a-InGaZnO4 obtained at a quenching rate of 3 K ps⁻¹, O atom (bonded to 1 Ga and 3 Zn at 1.88 to 2.13 Å), defect-free, quenched sample 1 | r2SCAN (remark: such values missed their lab check; a learned potential made the glass) | ¹⁷O quadrupolar coupling constant C_Q: 2.30 MHz | electric field gradient asymmetry parameter: 0.41